Compound & Symmetry & Case & Functional & Mean radial shift ⟨Δr⟩ of the defect's first neighbours (negative if inward) [Å] & Maximum change in position of a host atom [Å] \\
\hline
HfTaCN & No. 160 & neutral C-on-N antisite, 28-atom cell & r²SCAN & -0.042 & 0.062 \\
RbSn₂AsBr₂ & P-6m2 & neutral v(Sn) center, supercell of 24 atoms & GGA-PBEsol & -0.077 & 0.931 \\
Al$_3$InP$_2$Sb$_2$ & No. 1 & neutral P monovacancy (next to 2 Al and 2 In), 32-atom cell & GGA-PBE & -0.153 & 0.617 \\
PbSnS2 & Amm2 & neutral Pb-on-S antisite (5-fold site), 24-atom cell & r²SCAN & 0.070 & 0.174 \\
ilmenite-type manganese metagermanate & No. 148 & neutral Ge monovacancy, 40-atom cell & GGA-PBEsol & 0.227 & 0.426 \\
ZrRuO$_4$ & No. 65 & neutral Ru monovacancy, 24-atom cell & GGA-PBE & 0.223 & 0.328 \\
MgInAlO$_4$ & No. 74 & neutral Al-on-In antisite, 28-atom cell & r²SCAN & -0.189 & 0.203 \\
Ga$_3$As$_2$Sb & No. 8 & neutral Sb-on-As antisite (site 1 of 4), 36-atom cell & r²SCAN & 0.131 & 0.151 \\
CSi$_4$ & No. 12 & neutral C-on-Si antisite (site 2 of 4), 30-atom cell & r²SCAN & -0.318 & 0.387 \\
ZrMoSe$_4$ & No. 187 & neutral Zr-on-Mo antisite, 24-atom cell & r2SCAN+rVV10 & 0.088 & 0.091 \\
Na$_6$SnWO$_8$ & No. 3 & neutral O monovacancy (site 4 of 4), 32-atom cell & GGA-PBEsol & 0.085 & 0.390 \\
Nb$_4$AsP$_3$ & No. 8 & neutral Nb monovacancy (site 2 of 4), 24-atom cell & GGA-PBE & -0.017 & 0.110 \\
Hf$_2$V$_2$GeSi & No. 99 & neutral Ge-on-Si antisite, 24-atom cell & GGA-PBEsol & 0.019 & 0.027 \\
NbMoSSe$_3$ & No. 156 & neutral S monovacancy, 24-atom cell & PBE+D3(BJ) & -0.006 & 0.076 \\
Hf2Zr2N3 & R3m & neutral Zr-on-Hf antisite (site 1 of 2), 28-atom cell & GGA-PBEsol & 0.018 & 0.019 \\
SnPb3Te4 & Pm-3m & neutral Pb vacancy, 32-atom cell & GGA-PBEsol & -0.023 & 0.051 \\